DFT results

According to r2SCAN, PbRuTeO6 (P312) (external pressure of 2.5 GPa) has a volume of 13.9 Å³/atom.
According to PET-OMAD-S (machine-learned potential), ZrInSi2 (P4/mmm) has a volume of 17.8 Å³/atom.
According to PBEsol, BaTiAs2O8 (C2/m) has a volume of 14.7 Å³/atom.
According to MACE-MPA-0 (machine-learned potential), Ti2CO (R3m) has a volume of 10.3 Å³/atom.